First-principles data

DFT (r2SCAN) run on InP [F-43m, no. 216], under a constant hydrostatic tension of 2 GPa, in shear on (111) along [11-2], other stresses relaxed, stress and strain counted from the hydrostatic state finished: strain enthalpy ΔH at shear strain γ = 21% = 79.7 meV/atom, strain enthalpy ΔH at shear strain γ = 24.5% = 104.4 meV/atom, strain enthalpy ΔH at shear strain γ = 28% = 131.0 meV/atom, strain enthalpy ΔH at shear strain γ = 31.5% = 159.3 meV/atom, strain enthalpy ΔH at shear strain γ = 35% = 188.9 meV/atom, strain enthalpy ΔH at shear strain γ = 38.5% = 219.5 meV/atom
HSE06 on r2SCAN+rVV10 geometries run on polar orthorhombic (Pca21) Hf0.5Zr0.5O2 with La on 6.25% of the cation sites and compensating vacancies on 1.56% of the O sites, stress-free, one quasi-random Hf15Zr15La2O63 cell, uniform polarization reversal through the tetragonal structure (remark: not checked against measurements; the tetragonal structure is distorted) finished: polarisation switching barrier = 52.4 meV per formula unit
B2GP-PLYP-D3(BJ)//ωB97X-D3(BJ) run on gas-phase dissociative electron attachment e⁻ + NHEt → MeCH=NH + H⁻, parent molecule: ethylaminyl radical (remark: not checked against measurements) finished: thermodynamic threshold energy at 0 K = 0.57 eV
PBEsol ΔSCF on r2SCAN+rVV10 geometries run on gaseous tetrakis(ethylmethylamido)zirconium (Zr(NEtMe)4), C atom (bonded to 3 H and N; one of 4 alike), isolated molecule (remark: its lab check passed, but lacked some of these elements) finished: C 1s core-electron binding energy (CEBE) relative to vacuum after calibration to a single measured line = 290.69 eV, C 1s BE shift from C with 4 bonded H neighbors in CH4 vapor = -0.15 eV
r2SCAN molecular dynamics run on rearranged amorphous Si3N4 with NH2 and NH groups, one impact of a neutral 15 eV Ar atom, incident along the normal, aimed at a point 0.1 Å from the highest Si atom, on a line that passes 0.60 Å from H 0.7 Å above the top and 0.66 Å from N at the top, slab at 0 K, depths below the host's highest atom, negative above it (remark: the total energy wasn't well conserved; one trajectory, not a mean; a learned potential made the glass) finished: ΔPE at 1.3 fs = -0.01 eV, ΔPE at 8.8 fs = 0.07 eV, ΔPE at 16.3 fs = 0.84 eV, ΔPE at 24.8 fs = 3.69 eV, ΔPE at 29 fs = 5.08 eV, ΔPE at 36.1 fs = 3.65 eV
r2SCAN-D4/SMD//B3LYP-D4 run on reaction HF + GeH(OH)(GeH3)2 → H2 + GeF(OH)(GeH3)2 in aqueous solution, undissociated molecules at 1 mol/L in pure water, no explicit solvent (remark: checked against only a few measurements; the continuum hydrates HF too weakly) finished: G(products) − G(reactants) at 25 °C = -57.4 kJ/mol
r2SCAN ΔSCF on r2SCAN+rVV10 geometries run on α-cristobalite SiO2(101) with 4.9 single silanols per nm², C atom (in CF2; bonded to 2 F, and to O and Si of the surface) of reacted CF2 (turned into CHF2O (with OH from the slab, on Si)), coverage 0.61 per nm² (remark: not checked against measurements; other products may be lower) finished: C 1s BE shift from C with 2 bonded F neighbors in CF2 vapor = -2.20 eV, C 1s XPS shift due to initial-state effects, relative to C with 2 bonded F neighbors in CF2 vapor = 0.12 eV, C 1s BE shift due to final-state effects, referenced to C with 2 bonded F neighbors in CF2 vapor = -2.32 eV
DFT-PBEsol run on In-doped SrTiO3 perovskite with 1 In on Ti sites and 1 interstitial hydrogen per 8 f.u., lowest arrangement found, stress-free, space group P1, pseudocubic axes a ≤ b ≤ c, single domain at 0 K and fixed strain (remark: the same calculation in r2SCAN+rVV10 missed its lab check; the cell is polar, so this may be a frozen ferroelectric's response; omits the quantum motion that keeps real SrTiO3 non-polar) finished: average static dielectric constant = 98.8, static ε_r (E ∥ a) = 84.4, zero-frequency dielectric constant for E ∥ b = 177, static dielectric constant along c = 35.4
rev-vdW-DF2//r2SCAN+rVV10 run on glassy AlOF, reaction Al* + F* + Zn(C2H5)2(g) → Al(C2H5)* + ZnF(C2H5)(g) at a top Al atom (originally bonded to 4 F and 2 O), in a rebuilt form of the surface, 1.39 nm² cell (remark: not checked against measurements; one site of one small amorphous model) finished: reaction energy ΔE for taking up the ligand = 0.85 eV
r2SCAN+rVV10 run on wurtzite-type AlN with scandium substituted on 8.33% of the cation sites, (0001) film at 0% biaxial strain, one quasi-random Al44Sc4N48 cell, uniform polarization reversal through the layered hexagonal structure (remark: not checked against measurements) finished: polarisation switching barrier = 379.1 meV per formula unit, E_reversed − E_initial (dopants fixed in place) = 0.0 meV per formula unit
PBEsol on HSE06 geometries run on m-HfO2, nearest-neighbor F_O–N_i pair, charge +1, spin 1/2, on the O site with 3 Hf at a mean 2.08 Å, about C1 symmetry, nucleus: Hf with 6 O at 2.11 to 2.21 Å, 1 N at 2.20 Å and 1 F at 2.26 Å, 2.2 Å from the atom with the most spin (remark: this charge is never the stable one; the isotropic part lacks core polarization) finished: ¹⁷⁷Hf Fermi contact hyperfine interaction = -11.3 MHz, ¹⁷⁷Hf dipolar HFC A_dip (A∥ = A_iso + 2A_dip) = 0.64 MHz
r2SCAN+rVV10//rev-vdW-DF2 run on CH3N(C)CH2CH2N(C)CH3 adsorbed on Al/Co-terminated CoAl(110) (remark: the same calculation in rev-vdW-DF2 missed its lab check; the slab's lower magnetic state isn't used) finished: energy of formation from CH4(g), NH3(g) and H2(g) = 5.70 eV